DFT results

According to rev-vdW-DF2, (CH3)2NNH2 adsorbed on W(110) (remark: this method missed its lab check on binding energies) has a harmonic Gibbs free energy of adsorption at 10 Pa and 200 °C of -0.49 eV, a harmonic Gibbs free energy of adsorption at 10 Pa and 300 °C of -0.21 eV and a harmonic Gibbs free energy of adsorption at 10 Pa and 400 °C of 0.06 eV.
At the ωB97M-V//r2SCAN+rVV10 level, AlCl3 adsorbed on amorphous Si3N4 with 4.3 NH2 and 4.3 NH per 100 Å² of surface (simulation cell cross-section 1.16 nm²) (remark: not checked against measurements; one patch of a glass that a learned potential made; the slab has a lower form) shows an adsorption energy for molecular (undissociated) adsorption, negative if favorable of -2.56 eV.